Simulation summary

formula, space group, case, theory, net spin moment [Bohr magnetons per atom]
cubic K₂CrF₆, -, -, HSE06, 0.2
NiBr2, R-3m, -, rVV10, 0.7
Rb2KCrF6, Fm-3m, "(110) surface, 6.3 Å film", PBE, 0.3
LiFe₆Si₃Ge, R3m, -, PBEsol, 0.8
MnNbP₂, P3̄m1, "(101̄0) facet, slab thickness = 5.7 Å", PBE, 0.8
CoNi₄, C2/m, "(001) facet, slab thickness = 15.7 Å", PBEsol, 0.9
ErTlSeTe, R3m, -, r²SCAN, 0.7
FeNiB2, Amm2, "(010) surface, 8.7 Å film", WC, 0.3